Simulation summary

Compound & Symmetry & System & Method & Remark & Result \\
\hline
C vacancy near the SiO$_{2}$-covered polar faces of 4H-SiC & - & 0.6 Å into 4H-SiC from interface 2 (C face, (000$\bar{1}$), 4H-SiC/SiO$_{2}$), site bonded to 4 Si & HISS & one site in one model; the same calculation in HSE06 missed its lab check & spacing of the (q/q−1) and (q+1/q) charge transition levels, U_eff = ε(q/q−1) − ε(q+1/q), at q = -1 0.26 eV \\
clean Cu(111) & - & reaction [C2H5O]* + RuCp2 → C5H5* + [C2H5O]Ru(C5H5) (RuCp2 = bis(cyclopentadienyl)ruthenium) at a full inhibitor layer of ethanol (bound by EtOH → C2H5O* + ½ H2; 4.7 per nm²), less one molecule per cell,, supercell area of 1.48 nm² & optB88-vdW//r2SCAN+rVV10 & not checked against measurements & energy of the separated products relative to the separated reactants 1.94 eV \\
tetragonal (P42/nmc) HfO$_{2}$ doped with Y on 6.25% of the cation sites, with compensating vacancies on 1.56% and uncompensated vacancies on 3.12% of the O sites & - & no applied stress, one SQS realization with cell contents Hf$_{30}$Y$_{2}$O$_{61}$ & r2SCAN+rVV10 & - & mean net Bader charge of Y 2.26 e; mean net Bader charge of Hf 2.65 e; mean net Bader charge of O -1.38 e \\
gaseous Mo(CF3)Cl5 & - & name: pentachloro(trifluoromethyl)molybdenum & ωB97M-V//ωB97X-D3(BJ) & - & Cl 3p component of the MO emptied upon vertical ionization 80 %; Mo 4d component of the MO emptied upon vertical ionization 7 %; C 2p component of the MO emptied upon vertical ionization 5 %; F 2p component of the MO emptied upon vertical ionization 4 %; r$_{rms}$ of the orbital vacated on vertical ionisation 1.9 Å \\
SiClI$_{3}$ adsorbate on the Co/Si-terminated CoSi(100) facet & - & - & RPBE//rev-vdW-DF2 & the same calculation in rev-vdW-DF2 missed its lab check; an adsorbate has partly split & E$_{ads}$ (negative if bound) -1.25 eV; formation energy relative to HCl(g), SiH$_{4}$(g), HI(g) and H$_{2}$(g) -3.65 eV \\
diamond cubic elemental silicon & Fd$\bar{3}$m, cubic & Au at a substitutional site, charge +1, spin 1, about Cs symmetry, nucleus: Si with 3 Si at 2.33 to 2.38 Å and 1 Au at 2.44 Å, 2.44 Å from the atom with the most spin, mean of 2 alike & HSE06 & the ground state is unsure & atomic spin population (Voronoi partitioning) 0.230 electrons; site-projected net spin of s character (PAW sphere) 0.009 electrons; p-orbital spin population in the atom's PAW sphere 0.085 electrons; N$_{d}$↑ − N$_{d}$↓ in the atom's PAW sphere 0.004 electrons \\
gas-phase reaction Zr(NH2)(NMe2)3 → Zr(NH2)(NMe2)2 + NMe2 & - & - & CCSD(T)//PBE0-D3(BJ) & not checked against measurements & bond dissociation enthalpy (BDE) at 298 K 366.2 kJ/mol \\
scandium trialuminide(112) & - & L12 structure, unreconstructed, vicinal to (111), lowest-energy edge termination in PBEsol at midway chemical potentials, whose least coordinated atom is Sc with 7 neighbours, with 0.33 more Sc atoms per period than the crystal and its terraces would have & r2SCAN+rVV10 on rescaled PBEsol geometries & not checked against measurements & workfunction 3.95 eV \\
isolated neutral C–Zr atom pair & - & pair potential normalized to the Coulomb repulsion of the bare nuclei, lowest electronic state obtained & scalar-relativistic r2SCAN & not checked against measurements; r2SCAN's free Zr atom has a configuration that isn't the lowest in CCSD(T) & screening function Φ(R = 0.7 Å) 0.0369; screening function Φ(R = 0.8 Å) 0.0248; screening function Φ(R = 0.9 Å) 0.0162; screening function Φ(R = 1 Å) 0.0101; screening function Φ(R = 1.1 Å) 0.00589; screening function Φ(R = 1.2 Å) 0.00293 \\
adsorbed NF$_{3}$ on a dried amorphous SiO$_{2}$ surface having strained, exposed Si atoms and 1.4 free OH groups per nm² & - & 0.69 intact molecules per nm² & rev-vdW-DF2//r2SCAN+rVV10 & the same calculation in r2SCAN+rVV10 missed its lab check; one small patch, and a learned potential made the glass; the surface is metastable, as it has a lower form; at best metastable, as a reacted form is lower in r2SCAN+rVV10 & adsorption energy E$_{ads}$ (negative = exothermic) -0.25 eV \\
a-HfO$_{2}$ with an OH site density of 6.7 sites/nm² & - & (cyclopentadienyl)tris(dimethylamido)hafnium adsorbed on a full inhibitor layer of hexanethiol (bound by HexSH + OH* → C6H13S* + H2O; 4.2 per nm²), less one molecule per cell,, supercell area of 1.19 nm² & transition-state theory on r2SCAN+rVV10 & not checked against measurements; one patch of a glass that a learned potential made; the reference layer relaxed to a lower form; with estimated vibrations & Arrhenius E$_{des}$ for intact molecular desorption at 250 °C 0.79 eV; log10 A (s⁻¹), molecular desorption, 250 °C 19.1; log10[k$_{des}$,mol (s⁻¹)] at 150 °C 9.7; log10[k$_{des}$,mol (s⁻¹)] at 250 °C 11.5; log10[k$_{des}$,mol (s⁻¹)] at 350 °C 12.7 \\
zinc blende gallium monophosphide & - & F substitutional on P, charge state +2, off-center F, free-carrier scattering neglected, defect concentration 1×10²⁰ cm⁻³ & r2SCAN + T-matrix and Boltzmann transport & this method missed its lab check on dopants that give free carriers & mean rate of pure mass-difference scattering of phonons by defects at 0.5 THz 0.00027 ns⁻¹; mean rate of pure mass-difference scattering of phonons by defects at 1 THz 0.0045 ns⁻¹; mean rate of pure mass-difference scattering of phonons by defects at 1.5 THz 0.025 ns⁻¹; mean rate of pure mass-difference scattering of phonons by defects at 2 THz 0.099 ns⁻¹; mean rate of pure mass-difference scattering of phonons by defects at 3 THz 0.95 ns⁻¹ \\
O vacancy in the vicinity of the a-InGa$_{3}$Zn$_{2}$O$_{8}$/a-HfO$_{2}$ interface & - & at a depth of 5.5 Å in amorphous HfO$_{2}$ from interface 2, 4-fold coordinated by Hf & HSE06 & one site in one model & total spin magnetization in charge state 0 0.00 μB; shortest Hf-Hf distance across the vacancy in charge state 0 3.16 Å \\
reaction Rh(acac)(cod)* + H* → Rh(cod)* + Hacac* on Rh(111) precovered with 10.2 H per nm² & - & 1.57 nm² cell, Hacac: acetylacetone (enol), acac: acetylacetonate, cod: 1,5-cyclooctadiene & r2SCAN+rVV10//rev-vdW-DF2 & the same calculation in rev-vdW-DF2 missed its lab check on clean surfaces' barriers; the barrier may be too low, as DFT didn't follow the whole path; DFT didn't follow the whole path; the slab's lower magnetic state isn't used & activation energy relative to the separately adsorbed reactants 1.48 eV \\
gaseous YHCl2 & - & name: dichlorohydridoyttrium & binary-encounter-Bethe (BEB) theory on Hartree-Fock orbitals with an ωB97M-V threshold & not checked against measurements; Hartree-Fock's electronic state may differ from DFT's & total electron-impact ionization cross section at 12 eV 0.301 Å²; total electron-impact ionization cross section at 15 eV 1.97 Å²; total electron-impact ionization cross section at 20 eV 4.90 Å²; total electron-impact ionization cross section at 30 eV 8.20 Å²; total electron-impact ionization cross section at 50 eV 10.6 Å²; total electron-impact ionization cross section at 70 eV 10.9 Å² \\
F on O's site in amorphous In-Ga-Zn oxide (In:Ga:Zn = 2:1:2) & - & at an O site originally bonded to Zn at 1.98 Å, In at 2.08 Å, In at 2.09 Å & HISS & a learned potential made the glass; not checked against measurements; one site in one model & energy change on filling the oxygen vacancy from ½F$_{2}$ (charge 0 before and +1 after, Fermi level at the conduction band edge, negative if favourable) -4.57 eV; energy change on filling the oxygen vacancy from ½F$_{2}$ (charge +2 before and +1 after, Fermi level at the conduction band edge, negative if favourable) -5.24 eV \\
a-InGaZnO$_{4}$ with an OH site density of 6.9 sites/nm² & - & reaction aniline → NHPh* + H* (by N-H scission), 1.16 nm² slab cell, gas phase at 10 Pa & transition-state theory on ωB97M-V//r2SCAN+rVV10 & r2SCAN+rVV10 missed its lab check on sticking probabilities; one patch of a glass that a learned potential made; the product can fall back, so it assumes a further step that takes 1 s; the slab has a lower form; with estimated vibrations & log10 of the net turnover frequency in s⁻¹ at 150 °C, neglecting competing reactions 1.5; log10 of the net turnover frequency in s⁻¹ at 250 °C, neglecting competing reactions -1.3; log10 of the net turnover frequency in s⁻¹ at 350 °C, neglecting competing reactions -3.3; log10 of the net turnover frequency in s⁻¹ at 450 °C, neglecting competing reactions -4.8 \\
S substituting for Ti at the (101) twin boundary in C54 TiSi2 & - & substituting on the most open Ti site, one solute atom per 0.80 nm², with a the shortest axis and c the longest & r2SCAN & not checked against measurements & bulk-to-segregation-site energy difference for the solute, substitutional in bulk TiSi$_{2}$ as reference (negative = exothermic segregation) -0.40 eV \\
IrO(CHD)(ad) → IrO(ad) + CHD(ad) on iridium (211) & - & chd: 1,3-cyclohexadiene & r2SCAN+rVV10//rev-vdW-DF2 & the same calculation in rev-vdW-DF2 missed its lab check; DFT didn't follow the whole path & barrier height from the adsorbed reactant to the transition state 0.08 eV \\
H⁻ production by DEA to gas-phase BH(AsH$_{3}$) with B(AsH$_{3}$) as the neutral fragment & - & - & ωB97M-V//ωB97X-D3(BJ) & not checked against measurements; a ground state's spin is unsure; a species has a lower, rearranged form; the neutral has a lower form & reaction threshold energy from thermochemistry at 0 K 2.76 eV \\
molecular O$_{2}$ at an interstitial site in a-In-Zn-O (In:Zn atomic ratio 1:5) & - & E$_{F}$ = E$_{CBM}$, with respect to O$_{2}$(g) & r2SCAN & a learned potential made the glass; not checked against measurements, and a related check on crystals missed; without dispersion; the sites that gave a value needn't be typical & std. dev. of E$_{form}$ over sites bordering voids at charge 0 0.33 eV \\
splitting of surface-bound HCOOH into surface-bound HCOO and H on the molybdenum (110) surface already carrying 2.3 cyclopentadienyl ligands per square nanometer & - & A = 1.75 nm² & rev-vdW-DF2 & - & oxygen-hydrogen distance in the activated complex (bond being broken) 1.24 Å; imaginary frequency of the transition state (magnitude, rigid slab) 1299 cm-1; net QTAIM charge on the adsorbate in the transition state -1.22 e; ΔE$_{ZPE}$‡ for the forward reaction -0.14 eV \\
a shorted capacitor of polar (Pca21) Hf0.5Zr0.5O2 (001) between Cu(110) electrodes & - & 8 cation planes thick, ordered alloy, fcc Cu strained to fit the film, abrupt single-domain model, polarization counted from cubic fluorite, at the interface that the polarization points toward & r2SCAN+rVV10 & not checked against measurements; the film reconstructed here & number of contacts from film Zr to electrode Cu, normalized by interface area 15.1 per nm²; minimum d(Zr–Cu) across the interface (film Zr, electrode Cu) 2.82 Å; mean contact distance between the film's zirconium and the electrode's copper atoms 3.21 Å \\
gas-phase ion-pair formation e⁻ + Ga(CH2tBu)Cl2 → GaCl2⁻ + CH2tBu⁺ (rearranged) + e⁻ & - & - & ωB97M-V//ωB97X-D3(BJ) & not checked against measurements & reaction threshold energy from thermochemistry at 0 K 6.41 eV \\